Computed values

TaIrZn2 (space group I-4m2) by PBEsol → volume 15 Å³/atom
ordered FeIn1.5Ga0.5Se4 (space group C2) by PET-OMat-S (machine-learned potential) → formation energy from the elements -0.4 eV atom⁻¹
fergusonite YNbO4 (space group C2/c), Pd substituting for Nb, 1 in 8 by MACE-MPA-0 (machine-learned potential) → substitution energy E_sub 9.8 eV
Ta2TiCr3P3 (space group Amm2) by PET-OMat-S (machine-learned potential) → formation energy from the elements -0.8 eV atom⁻¹